Calculated properties

compound	system	theory	remark	result
amorphous SiO2 with 4.1 OH/nm²	band of the antisymmetric C-H stretch of CH3 bonded to N (the 2nd highest in wavenumber of 3 such; 2 modes per cell) at the reacting site before the step O-H* + (O)2Hf(NEtMe)2* → (O)3Hf(NEtMe)* + HNEtMe (earlier: Hf(NEtMe)4 binds at O-H and loses NEtMe as HNEtMe, then the grafted group loses NEtMe as HNEtMe to another O-H), supercell cross-section 1.5 nm²	PBEsol	not checked against measurements; one small patch, and a learned potential made the glass; rough, from few k-points	infrared intensity (per cell, summed over both in-plane directions) 30 km/mol
2×1-reconstructed (100) face of silicon with one hydrogen atom chemisorbed on every dimer atom	band of the antisymmetric deformation of CH3 bonded to C (2 modes per cell) at the reacting site after the step Si-H* + Ru(EtCp)(dmpd) → Si-Ru(EtCp)* + Hdmpd (dmpd = 2,4-dimethylpentadienyl), supercell cross-section 1.2 nm²	rev-vdW-DF2	not checked against measurements; the product may have lower forms	infrared intensity (per cell, field normal to the surface) 1.1 km/mol
β-Si3N4(0001) functionalized with NH2 at 6.0/nm² and NH at 6.0/nm²	band of the twist of NH2 bonded to two Si (mixed with the Mo-N stretch of N bonded to Mo and Si; Si-N stretch of N bonded to Mo and Si; one mode per cell) at the reacting site after the step N-MoF5* + N2H4 → N-MoF4(NHNH2)* + HF (earlier: MoF6 binds at N-H and loses F as HF; one surface proton had also moved), supercell cross-section 1.5 nm²	r²SCAN+rVV10	not checked against measurements; the product may have lower forms	infrared intensity (per cell, field normal to the surface) 48 km/mol
bare Ru(0001)	band of the Al-C stretch of CH3 bonded to Al (one mode per cell) at the reacting site before the step AlMe2* → AlMe* + Me* (earlier: AlMe3 monomer dissociates at its bond to Me), 1.0 nm² cell	r²SCAN+rVV10	not checked against measurements; one Me had left the Al atom beforehand, which the equation doesn't show; other bonds also changed, which the equation doesn't show	infrared intensity (per cell, field normal to the surface) 30 km/mol